Calculated properties

| Formula | Space group | Theory | Direction-averaged optical dielectric constant | Orientationally averaged refractive index in the long-wavelength limit |
|---|---|---|---|---|
| KRb3Br2Cl2F4 | Amm2 | r2SCAN+D3(BJ)-ATM | 2.574 | 1.604 |